* WAlScO6 (P-31c): DFT-PBEsol me* 1.99 m_e
* Zn4Hg3Se7 (I-4m2): TASK me* 0.10 m_e
* RbPBr6 (C2/m): DFT-HSE06 me* 0.69 m_e
* ordered Cs0.5Li0.5I (P4/nmm): DFT-PBEsol (remark: doubtful: two programs disagree under PBEsol) me* 0.44 m_e
* Ca2CdO3 (Immm): DFT-PBEsol me* 0.40 m_e
* MgCd5S4Te2 (P3m1): DFT-r2SCAN me* 0.15 m_e
* ordered W0.5Mo0.5O3 (R3m): DFT-PBEsol me* 0.78 m_e
* InLuO2F2 (Pc): r²SCAN+D4 me* 0.38 m_e
* Al4PAsSb2 (Cm): TM (remark: doubtful) me* 0.33 m_e
* SnCd2K2Te4 (C2/m): DFT (LDA) me* 0.26 m_e
* TlPF6 (R-3): DFT (LDA) me* 0.68 m_e
* SrGe2I6 (C2/m): SCAN me* 0.47 m_e